First-principles data

r2SCAN meta-GGA run on Ta solute atom in the [001]-tilt Σ5 (310) symmetric grain boundary of bcc W, substituting for W 2.1 Å from the boundary plane, one solute atom per 0.79 nm² (remark: this method missed its lab check) finished: ΔE_seg (bulk W substitutional reference, negative = exothermic segregation) = 0.12 eV